[GGA-PBE] rock salt niobium carbide [Fm-3m, no. 225] (remark: without LO-TO splitting): top zone-centre optical mode = 522 cm-1; vs observed: zone-centre TO phonon = 17 THz, or 567 cm⁻¹ (zone-centre optical mode, TO and LO not distinguished)